DFT results

r2SCAN+rVV10 gives TlNaBr<sub>3</sub> [No. 15] a V<sub>zz</sub>(Na) of 0.72 ×10²¹ V/m², an EFG asymmetry parameter η at the Na site of 0.53, an absolute value of the nuclear quadrupole coupling constant of sodium of 1.82 MHz and a position of the highest-frequency peak in the sodium NQR spectrum of 0.952 MHz. r2SCAN+U+rVV10 gives Ni3(PO4)2·8H2O [C2/m] a V<sub>zz</sub>(P) of 1.13 ×10²¹ V/m² and an EFG asymmetry parameter η at the P site of 0.76. r2SCAN gives Pt<sub>3</sub>PdTi<sub>2</sub> [No. 65] a V<sub>zz</sub>(Ti) of 0.75 ×10²¹ V/m², an EFG asymmetry parameter η at the Ti site of 0.51, an absolute value of the nuclear quadrupole coupling constant of titanium of 4.49 MHz, a position of the highest-frequency peak in the titanium NQR spectrum of 0.936 MHz, a V<sub>zz</sub>(Pd) of -4.46 ×10²¹ V/m² and an EFG asymmetry parameter η at the Pd site of 0.45. r2SCAN predicts that K3PO4 [Pnma] has a V<sub>zz</sub>(P) of 0.47 ×10²¹ V/m² and an EFG asymmetry parameter η at the P site of 0.84. r2SCAN gives LaRhIrP2 [P4/nmm] a V<sub>zz</sub>(La) of -0.41 ×10²¹ V/m², an EFG asymmetry parameter η at the La site of 0.00, an absolute value of the nuclear quadrupole coupling constant of lanthanum of 2.04 MHz, a position of the highest-frequency peak in the lanthanum NQR spectrum of 0.438 MHz, a V<sub>zz</sub>(Rh) of -4.50 ×10²¹ V/m² and an EFG asymmetry parameter η at the Rh site of 0.00. r2SCAN gives SnTiAg<sub>2</sub>S<sub>4</sub> [No. 31] a V<sub>zz</sub>(Ag) of 3.60 ×10²¹ V/m², an EFG asymmetry parameter η at the Ag site of 0.88, a V<sub>zz</sub>(Ti) of 1.43 ×10²¹ V/m², an EFG asymmetry parameter η at the Ti site of 0.09, an absolute value of the nuclear quadrupole coupling constant of titanium of 8.56 MHz and a position of the highest-frequency peak in the titanium NQR spectrum of 1.83 MHz. r2SCAN predicts that Zn<sub>6</sub>Cu<sub>2</sub>Mn [No. 12] has a V<sub>zz</sub>(Mn) of 0.75 ×10²¹ V/m², an EFG asymmetry parameter η at the Mn site of 0.81, an absolute value of the nuclear quadrupole coupling constant of manganese of 5.98 MHz, a position of the highest-frequency peak in the manganese NQR spectrum of 1.63 MHz, a V<sub>zz</sub>(Cu) of 0.59 ×10²¹ V/m² and an EFG asymmetry parameter η at the Cu site of 0.28. r2SCAN gives TlH2PO4 [P21/c] a V<sub>zz</sub>(Tl) of 5.17 ×10²¹ V/m², an EFG asymmetry parameter η at the Tl site of 0.43, a V<sub>zz</sub>(P) of -2.47 ×10²¹ V/m² and an EFG asymmetry parameter η at the P site of 0.79. r2SCAN gives AlSc<sub>8</sub>C<sub>4</sub> [No. 87] a V<sub>zz</sub>(Al) of 1.52 ×10²¹ V/m², an EFG asymmetry parameter η at the Al site of 0.00, an absolute value of the nuclear quadrupole coupling constant of aluminum of 5.37 MHz, a position of the highest-frequency peak in the aluminum NQR spectrum of 1.61 MHz, a V<sub>zz</sub>(C) of 0.78 ×10²¹ V/m² and an EFG asymmetry parameter η at the C site of 0.25. r2SCAN+rVV10 predicts that CeTl<sub>2</sub>Cl<sub>6</sub> [No. 14] has a V<sub>zz</sub>(Tl) of -3.25 ×10²¹ V/m², an EFG asymmetry parameter η at the Tl site of 0.84, a V<sub>zz</sub>(Ce) of -1.54 ×10²¹ V/m² and an EFG asymmetry parameter η at the Ce site of 0.73. r2SCAN predicts that CrCaLi<sub>3</sub>N<sub>3</sub> [No. 148] has a V<sub>zz</sub>(N) of 1.31 ×10²¹ V/m², an EFG asymmetry parameter η at the N site of 0.82, an absolute value of the nuclear quadrupole coupling constant of nitrogen of 0.648 MHz and a position of the highest-frequency peak in the nitrogen NQR spectrum of 0.619 MHz. r2SCAN gives FeNi2Zn [Pmmm] a V<sub>zz</sub>(Fe) of 2.14 ×10²¹ V/m², an EFG asymmetry parameter η at the Fe site of 0.92, a V<sub>zz</sub>(Ni) of -1.69 ×10²¹ V/m², an EFG asymmetry parameter η at the Ni site of 0.33, an absolute value of the nuclear quadrupole coupling constant of nickel of 6.64 MHz and a position of the highest-frequency peak in the nickel NQR spectrum of 3.38 MHz. r2SCAN predicts that Zn<sub>2</sub>Au<sub>5</sub>Pd<sub>5</sub> [No. 12] has a V<sub>zz</sub>(Zn) of -1.68 ×10²¹ V/m², an EFG asymmetry parameter η at the Zn site of 0.14, an absolute value of the nuclear quadrupole coupling constant of zinc of 4.97 MHz and a position of the highest-frequency peak in the zinc NQR spectrum of 1.49 MHz. r2SCAN gives GaMnNd<sub>3</sub>S<sub>7</sub> [No. 173] a V<sub>zz</sub>(Mn) of -0.35 ×10²¹ V/m², an EFG asymmetry parameter η at the Mn site of 0.00, an absolute value of the nuclear quadrupole coupling constant of manganese of 2.80 MHz, a position of the highest-frequency peak in the manganese NQR spectrum of 0.841 MHz, a V<sub>zz</sub>(Ga) of -0.69 ×10²¹ V/m² and an EFG asymmetry parameter η at the Ga site of 0.00. r2SCAN gives VCo8 [I4/mmm] a V<sub>zz</sub>(V) of -0.78 ×10²¹ V/m², an EFG asymmetry parameter η at the V site of 0.00, an absolute value of the nuclear quadrupole coupling constant of vanadium of 0.975 MHz and a position of the highest-frequency peak in the vanadium NQR spectrum of 0.209 MHz. r2SCAN+rVV10 predicts that Cs3TiS3 [P21/c] has a V<sub>zz</sub>(Ti) of 5.42 ×10²¹ V/m², an EFG asymmetry parameter η at the Ti site of 0.57, an absolute value of the nuclear quadrupole coupling constant of titanium of 32.4 MHz and a position of the highest-frequency peak in the titanium NQR spectrum of 6.71 MHz. r2SCAN predicts that Zn<sub>6</sub>Cu<sub>3</sub>Sc [No. 14] has a V<sub>zz</sub>(Sc) of 3.31 ×10²¹ V/m², an EFG asymmetry parameter η at the Sc site of 0.64, an absolute value of the nuclear quadrupole coupling constant of scandium of 17.6 MHz and a position of the highest-frequency peak in the scandium NQR spectrum of 3.61 MHz. r2SCAN+rVV10 gives Al<sub>4</sub>La<sub>5</sub>Br<sub>4</sub> [No. 140] a V<sub>zz</sub>(Al) of 1.58 ×10²¹ V/m², an EFG asymmetry parameter η at the Al site of 0.00, an absolute value of the nuclear quadrupole coupling constant of aluminum of 5.61 MHz and a position of the highest-frequency peak in the aluminum NQR spectrum of 1.68 MHz. r2SCAN gives GaHfNi<sub>2</sub> [No. 194] a V<sub>zz</sub>(Ni) of -3.72 ×10²¹ V/m², an EFG asymmetry parameter η at the Ni site of 0.00, an absolute value of the nuclear quadrupole coupling constant of nickel of 14.6 MHz, a position of the highest-frequency peak in the nickel NQR spectrum of 7.28 MHz, a V<sub>zz</sub>(Hf) of -14.6 ×10²¹ V/m² and an EFG asymmetry parameter η at the Hf site of 0.00. r2SCAN gives Mn<sub>4</sub>NbTi [No. 160] a V<sub>zz</sub>(Ti) of -1.31 ×10²¹ V/m², an EFG asymmetry parameter η at the Ti site of 0.00, an absolute value of the nuclear quadrupole coupling constant of titanium of 7.80 MHz, a position of the highest-frequency peak in the titanium NQR spectrum of 1.67 MHz, a V<sub>zz</sub>(Nb) of -2.21 ×10²¹ V/m² and an EFG asymmetry parameter η at the Nb site of 0.00. r2SCAN+U gives LiCrV2O7 [C2] a V<sub>zz</sub>(Li) of 0.168 ×10²¹ V/m², an EFG asymmetry parameter η at the Li site of 0.69, an absolute value of the nuclear quadrupole coupling constant of lithium of 0.163 MHz, a position of the highest-frequency peak in the lithium NQR spectrum of 0.088 MHz, a V<sub>zz</sub>(Cr) of 1.42 ×10²¹ V/m² and an EFG asymmetry parameter η at the Cr site of 0.22. r2SCAN+rVV10 gives RuY<sub>2</sub> [No. 139] a V<sub>zz</sub>(Y) of -1.16 ×10²¹ V/m², an EFG asymmetry parameter η at the Y site of 0.00, a V<sub>zz</sub>(Ru) of 6.30 ×10²¹ V/m², an EFG asymmetry parameter η at the Ru site of 0.00, an absolute value of the nuclear quadrupole coupling constant of ruthenium of 70.1 MHz and a position of the highest-frequency peak in the ruthenium NQR spectrum of 21.0 MHz. r2SCAN+rVV10 gives AlAgTeS [No. 24] a V<sub>zz</sub>(Ag) of 3.69 ×10²¹ V/m², an EFG asymmetry parameter η at the Ag site of 0.97, a V<sub>zz</sub>(Al) of -0.44 ×10²¹ V/m², an EFG asymmetry parameter η at the Al site of 0.85, an absolute value of the nuclear quadrupole coupling constant of aluminum of 1.56 MHz and a position of the highest-frequency peak in the aluminum NQR spectrum of 0.422 MHz. r2SCAN gives ordered Mg<sub>0.7</sub>Zn<sub>0.3</sub> [No. 186] a V<sub>zz</sub>(Zn) of -0.50 ×10²¹ V/m², an EFG asymmetry parameter η at the Zn site of 0.60, an absolute value of the nuclear quadrupole coupling constant of zinc of 1.47 MHz and a position of the highest-frequency peak in the zinc NQR spectrum of 0.417 MHz. r2SCAN predicts that AgZr<sub>6</sub>C<sub>4</sub> [No. 63] has a V<sub>zz</sub>(Ag) of -9.25 ×10²¹ V/m² and an EFG asymmetry parameter η at the Ag site of 0.85. r2SCAN+rVV10 predicts that C<sub>2</sub>H<sub>5</sub>BrN<sub>6</sub>PbS [No. 14] has a V<sub>zz</sub>(Pb) of -16.0 ×10²¹ V/m², an EFG asymmetry parameter η at the Pb site of 0.60, a V<sub>zz</sub>(S) of 20.8 ×10²¹ V/m², an EFG asymmetry parameter η at the S site of 0.51, an absolute value of the nuclear quadrupole coupling constant of sulfur of 34.9 MHz and a position of the highest-frequency peak in the sulfur NQR spectrum of 18.2 MHz. r2SCAN+rVV10 gives ZnRu<sub>2</sub>N<sub>6</sub>H<sub>18</sub>Br<sub>7</sub> [No. 11] a V<sub>zz</sub>(Zn) of 1.63 ×10²¹ V/m², an EFG asymmetry parameter η at the Zn site of 0.39, an absolute value of the nuclear quadrupole coupling constant of zinc of 4.82 MHz and a position of the highest-frequency peak in the zinc NQR spectrum of 1.40 MHz. r2SCAN gives CuLaSr [No. 51] a V<sub>zz</sub>(Sr) of 3.39 ×10²¹ V/m², an EFG asymmetry parameter η at the Sr site of 0.39, an absolute value of the nuclear quadrupole coupling constant of strontium of 25.0 MHz, a position of the highest-frequency peak in the strontium NQR spectrum of 4.11 MHz, a V<sub>zz</sub>(La) of -8.44 ×10²¹ V/m² and an EFG asymmetry parameter η at the La site of 0.68. r2SCAN gives Zn<sub>2</sub>Pt<sub>2</sub>La<sub>3</sub>Ge<sub>4</sub> [No. 71] a V<sub>zz</sub>(Zn) of -3.23 ×10²¹ V/m², an EFG asymmetry parameter η at the Zn site of 0.34, an absolute value of the nuclear quadrupole coupling constant of zinc of 9.54 MHz and a position of the highest-frequency peak in the zinc NQR spectrum of 2.80 MHz. r2SCAN+rVV10 predicts that C<sub>10</sub>H<sub>8</sub>O<sub>6</sub>Zn [No. 15] has a V<sub>zz</sub>(Zn) of 4.01 ×10²¹ V/m², an EFG asymmetry parameter η at the Zn site of 0.64, an absolute value of the nuclear quadrupole coupling constant of zinc of 11.8 MHz and a position of the highest-frequency peak in the zinc NQR spectrum of 3.32 MHz. r2SCAN+rVV10 predicts that RbNi2Te3 [P-3m1] has a V<sub>zz</sub>(Rb) of -1.76 ×10²¹ V/m², an EFG asymmetry parameter η at the Rb site of 0.00, an absolute value of the nuclear quadrupole coupling constant of rubidium of 5.69 MHz, a position of the highest-frequency peak in the rubidium NQR spectrum of 2.85 MHz, a V<sub>zz</sub>(Te) of -11.8 ×10²¹ V/m² and an EFG asymmetry parameter η at the Te site of 0.55. r2SCAN predicts that InZnLa<sub>2</sub> [No. 123] has a V<sub>zz</sub>(La) of 2.04 ×10²¹ V/m², an EFG asymmetry parameter η at the La site of 0.00, an absolute value of the nuclear quadrupole coupling constant of lanthanum of 10.2 MHz, a position of the highest-frequency peak in the lanthanum NQR spectrum of 2.18 MHz, a V<sub>zz</sub>(Zn) of 2.01 ×10²¹ V/m² and an EFG asymmetry parameter η at the Zn site of 0.00.